First-principles data

AgMgGe22O46 [P-1, No. 2] / r2SCANh (remark: the magnetic order is undecided) / magnetization M 0.01 Bohr magnetons per atom
BaLa2ZnSe5 [I4/mcm, No. 140] / r2SCAN+rVV10 / magnetization M 0.00 Bohr magnetons per atom
InSnBr3 [Pnma, No. 62] / r2SCAN meta-GGA / magnetization M 0.00 Bohr magnetons per atom
CaThSb2 [P4/mmm, No. 123] / r2SCAN meta-GGA / magnetization M 0.00 Bohr magnetons per atom
Ca3Lu2O6 [P-3m1] / r2SCAN meta-GGA / magnetization M 0.00 Bohr magnetons per atom
W2Te3 [C2/m, No. 12] / rev-vdW-DF2 / magnetization M 0.00 Bohr magnetons per atom
Tl2Sr11Zn23O36 [P1] / HSE06 hybrid DFT / magnetization M 0.00 Bohr magnetons per atom
TbIrP [I41md] / r2SCAN meta-GGA (remark: 4f moments left out) / magnetization M 0.00 Bohr magnetons per atom
NiB144O23 [P3m1, No. 156] / r2SCAN meta-GGA / magnetization M 0.00 Bohr magnetons per atom
BiNb2O6 [C2/c] / r2SCAN meta-GGA (remark: the magnetic order is undecided) / magnetization M 0.11 Bohr magnetons per atom
(NH4)6Rb3TlMg9RuF30 [P1, No. 1] / HSE06 hybrid DFT / magnetization M 0.00 Bohr magnetons per atom
calcium ferrite-type CaAl2O4 [Pnma, No. 62] / r2SCAN+rVV10 / magnetization M 0.00 Bohr magnetons per atom
CsSc3Pt2Sn [I4/mmm, No. 139] / r2SCAN meta-GGA / magnetization M 0.00 Bohr magnetons per atom
cubic Laves phase NaAu2 / r2SCAN-L / magnetization M 0.00 Bohr magnetons per atom
Co3Ni2Al5 [R-3m, No. 166] / r2SCAN meta-GGA / magnetization M 0.28 Bohr magnetons per atom
Sn3Ta7O20 [C2/c, No. 15] / r2SCAN meta-GGA (remark: the magnetic order is undecided) / magnetization M 0.03 Bohr magnetons per atom